strontium manganese tin oxide Sr2MnSn2O8 (C2/m, No. 12) by r²SCAN+rVV10 -> density 5.51 g/cm³, energy above competing phases 51 meV/atom, cohesive energy 5.28 eV/atom